Simulation summary

compound; symmetry; case; functional; remark; result
Nb4C2SiGe; P-6m2; (11-20) surface, 6.4 Å film; GGA-PBEsol; doubtful; density of states within about 0.2 eV of the Fermi level 0.563 states/eV per atom
NiAu4Zn3; P4/mmm; (110) surface, 11.1 Å film; r²SCAN; -; density of states within about 0.2 eV of the Fermi level 0.372 states/eV per atom
Pd5Ni2; I4/mmm, tetragonal; -; GGA-PBEsol; -; "density of states within about 0.2 eV of the Fermi level 1.751 states/eV per atom; spin polarisation near the Fermi level -37.42 %; shear modulus (Hill average) 66.97 GPa; Young's modulus (Hill average) 181.3 GPa; elastic constant C11 310.9 GPa; elastic constant C12 131.8 GPa"
(100)-oriented Pd4AuSn surface; C2/m, monoclinic; film thickness 12.5 Å; DFT-LDA; -; density of states within about 0.2 eV of the Fermi level 0.441 states/eV per atom
Zr2TiSnTe8; P2/m, monoclinic; ultrathin sheet, 1-layer slab; r²SCAN; -; density of states within about 0.2 eV of the Fermi level 0.247 states/eV per atom
Ti3Ir2In3; P-62m; (10-10) surface, 19.0 Å film; HSE; -; density of states within about 0.2 eV of the Fermi level 0.341 states/eV per atom
Ir4Rh4Ni; I4/mmm, tetragonal; -; HSE12s; -; density of states within about 0.2 eV of the Fermi level 0.871 states/eV per atom
ZrRhCuIn; -; (110) film, about 9 Å thick, with Au for the outermost Cu; r²SCAN; -; density of states within about 0.2 eV of the Fermi level 0.651 states/eV per atom
Ta3Mo5; I4mm; (100) surface, 9.0 Å film; GGA-PBEsol; -; density of states within about 0.2 eV of the Fermi level 0.783 states/eV per atom
MnAlTe4; P2/m, monoclinic; ultrathin sheet, 2-layer; mBEEF; doubtful; density of states within about 0.2 eV of the Fermi level 0.412 states/eV per atom
(100)-oriented InSnBi surface; I4mm, tetragonal; film thickness 3.6 Å; r²SCAN; -; density of states within about 0.2 eV of the Fermi level 0.521 states/eV per atom
Ca3PdCu; -; (010) film, about 8 Å thick (on the ordered crystal's own axes), with Ba for the outermost Ca; GGA-PBEsol; -; density of states within about 0.2 eV of the Fermi level 0.577 states/eV per atom
(110)-oriented Au3Cu2Ge surface; P4/mmm, tetragonal; film thickness 8.8 Å; HSE12+SOC; doubtful; density of states within about 0.2 eV of the Fermi level 0.237 states/eV per atom
ErHCl; R-3m, rhombohedral; ultrathin sheet, 2-layer; r²SCAN+D3(BJ); -; "density of states within about 0.2 eV of the Fermi level 2.082 states/eV per atom; spin polarisation near the Fermi level -97.16 %; largest spin moment on one atom 2.789 μB"
(0001)-oriented V4Mo3 surface; R-3m, rhombohedral; film thickness 12.4 Å; r²SCAN+SOC; -; density of states within about 0.2 eV of the Fermi level 0.928 states/eV per atom
(101)-oriented CaNi2Cu4 surface; I4/mmm, tetragonal; film thickness 3.8 Å; HSE; doubtful; density of states within about 0.2 eV of the Fermi level 0.281 states/eV per atom
BaSn3; -; (0001)-oriented film, thickness ~8 Å, Ge replacing the outermost Sn atoms; DFT-LDA; doubtful; density of states within about 0.2 eV of the Fermi level 0.843 states/eV per atom
(11-20)-oriented HfNbCS surface; P-6m2, hexagonal; film thickness 6.6 Å; GGA-PBEsol; -; density of states within about 0.2 eV of the Fermi level 0.503 states/eV per atom
MgInVCl6; P312; (11-20) surface, 12.6 Å film; GGA-PBEsol; -; "density of states within about 0.2 eV of the Fermi level 0.555 states/eV per atom; spin polarisation near the Fermi level 100 %"
(110)-oriented Zr5Fe4Rh surface; P4/mmm, tetragonal; film thickness 4.5 Å; r²SCAN; -; "density of states within about 0.2 eV of the Fermi level 0.966 states/eV per atom; spin polarisation near the Fermi level -39.98 %; largest spin moment on one atom 2.531 μB"
(11-20)-oriented Zr4GaPN2 surface; P-6m2, hexagonal; film thickness 8.3 Å; r²SCAN; -; density of states within about 0.2 eV of the Fermi level 0.433 states/eV per atom
Hf2VS3Se3; Cm, monoclinic; ultrathin sheet, 2-layer; rVV10; -; "density of states within about 0.2 eV of the Fermi level 0.502 states/eV per atom; spin polarisation near the Fermi level 88.55 %; largest spin moment on one atom 1.131 μB"
GdAuSn; P63mc, hexagonal; -; HSE; -; "density of states within about 0.2 eV of the Fermi level 0.120 states/eV per atom; spin polarisation near the Fermi level 66.55 %; largest spin moment on one atom 7.087 μB"
(010)-oriented Au4Cu2Zn3 surface; C2/m, monoclinic; film thickness 7.6 Å; HSE; doubtful; density of states within about 0.2 eV of the Fermi level 0.276 states/eV per atom